DFT results

Formula  Symmetry  Functional  Result
chalcopyrite BeSiAs₂  -  r2SCAN+rVV10  mean atomic volume 18.8 Å3/atom
ScCu2  Imma  DFT-r2SCAN  E_f -0.22 eV atom⁻¹
CdNpO₄  C2/m  r2SCAN, with HSE06's ε∞  static k value 20.9
Ba4Hf3O10  I4/mmm  DFT-HSE06  theoretical Eg 5.21 eV